Simulation summary

## adsorbate-free Ni(111), surface Ni atom (bonded to 9 Ni, and to Ti of the adsorbate; level with the adsorbate-free surface's top heavy atom; one of 2 alike) beside the adsorbed product of the step Ti(NMe2)4 → Ti(NMe2)3* + NMe2*, adsorption density 1.20 nm⁻²
r²SCAN on r²SCAN+rVV10 geometries results
remark: the product may have lower forms
Q_Bader of Ni (ground state): -0.09 e
QTAIM charge of Ni in the presence of the core hole, including the hole's charge: 0.09 e
site-resolved Ni spin moment in the electronic ground state: 0.67 μ_B
local spin moment of Ni in the presence of the core hole: -0.03 μ_B
range (max − min) of Ni 2p3/2 shifts over like atoms in the initial-state approximation: 0.22 eV

## VN in #187, interstitial nickel (Ni_i) diffusion
r2SCAN results
q_Bader(Ni) at the transition state: 0.57 e
magnetic moment of Ni at the transition state: 0 μ_B
V_rel (saddle point): 15.4 Å3
shortest Ni–V separation in the transition-state geometry: 1.95 Å
shortest Ni–N separation in the transition-state geometry: 2.11 Å

## TiSi in #62, vacancy-assisted nickel migration, on the Ti site, paired with a V_Ti, axes b < c < a
r2SCAN results
Bader charge of Ni in the lowest-energy configuration: -0.10 e
local magnetic moment on Ni in the most stable configuration: 0 μ_B
ground-state relaxation volume: -6.5 Å3
shortest Ni–Si interatomic distance in the most stable configuration: 2.44 Å
shortest Ni–Ti interatomic distance in the most stable configuration: 3.16 Å

## Ru2Al3 in #139, nickel-for-aluminum substitution (NiAl), most stable of the symmetry-inequivalent sites
r2SCAN results
QTAIM atomic charge q(Ni): -0.56 e
Ni magnetic moment: 0.82 μ_B
relaxation volume: -3.1 Å3
shortest Ni-Al interatomic distance: 2.54 Å
shortest Ni-Ru interatomic distance: 2.57 Å

## an extra Ni atom in phosphosilicate glass with one P to eight Si, charge +1, mean over cells
r2SCAN results
remark: the glass is a bond-switching model
atoms-in-molecules charge of Ni in the pre-migration state: 0.78 e
net magnetic moment (spin) before the hop: 1 μ_B
closest-atom distance from Ni at the starting site for migration: 1.93 Å
lattice strain energy of the amorphous network before the migration jump: 0.58 eV

## an extra Ni atom in amorphous GeSe, charge +2, mean over cells' lowest sites
r2SCAN results
remark: a learned potential made the glass
Bader effective charge of Ni, positive for electron loss: 0.10 e
net spin moment: 0.0 μ_B